r2SCAN predicts that an O atom (bonded to 2 In, 1 Ga and 1 Zn; 3.67 Å from the defect) at interstitial H (charge +1; as a hydroxyl; nearest metals Zn at 2.3 Å, In at 2.5 Å, Zn at 2.6 Å, Ga at 2.6 Å and Zn at 2.8 Å) in amorphous InGaZnO4 (remark: not checked against measurements; a learned potential made the glass; without the cell's charged background, about 0.2 eV higher per unit of positive charge; with the core hole its sign may differ) has an initial-state O 1s binding-energy shift (relative to its element's mean in the defect-free film) of 0.24 eV and an initial-state O 1s binding-energy shift (relative to the same atom without the defect) of -0.02 eV.